compound, space group, functional, energy measured from that of the P-6m2 ordering with an unlike-pair fraction of 0% [meV/atom]
hexagonal MoSeTe, "P6₃mc, no. 186", PET-OMat-S+D3(BJ) (machine-learned potential), -2.962
trigonal WSSe, "P-3m1, no. 164", GFN1-xTB (tight binding), 20.91